amorphous SiO2 with 4.1 OH per nm², band of the skeletal bend at CH bonded to two C (the 2nd highest in wavenumber of 3 such; one mode per cell) at the reacting site after the step O-H* + SiPh(OMe)3 → O-SiPh(OMe)2* + MeOH, 1.5 nm² cell
functional: PBEsol
remark: not checked against measurements; one small patch, and a learned potential made the glass; the product may have lower forms; rough, from few k-points
infrared intensity (per cell, summed over both in-plane directions): 0.5 km/mol

hydroxylated α-Al2O3(0001), with 15.3 bridging OH per nm², band of the bend of OH bonded to two Al (mixed with the bend of CH bonded to two C and Hf; the 2nd highest in wavenumber of 4 such; 2 modes per cell) at the reacting site after the step O-H* + Hf(MeCp)2Me(OMe) → O-Hf(MeCp)2(OMe)* + CH4, 1.4 nm² cell
functional: PBEsol
remark: not checked against measurements; the product may have lower forms
infrared intensity (per cell, field normal to the surface): 35 km/mol

Ge(100)-(2×1) with 0.5 ML OH and 0.5 ML H (one of each on every dimer, OH all on one side of the row), band of the Ge-H stretch of GeH bonded to three Ge (3 modes per cell) at the reacting site before the step O-H* + HfCl4 → O-HfCl3* + HCl, slab model with a cell area of 1.3 nm²
functional: PBEsol
remark: not checked against measurements; rough, from few k-points
infrared intensity (per cell, summed over both in-plane directions): 110 km/mol

β-Si3N4(0001) with 6.0 NH2/nm² and 6.0 NH/nm², band of the rock of CH3 bonded to C (the higher in wavenumber of 2 such; 2 modes per cell) at the reacting site after the step N-H* + Hf(MeCp)2Me(OMe) → N-Hf(MeCp)2(OMe)* + CH4, slab model with a cell area of 1.5 nm²
functional: rev-vdW-DF2
remark: not checked against measurements; the product may have lower forms
infrared intensity (per cell, field normal to the surface): 3.1 km/mol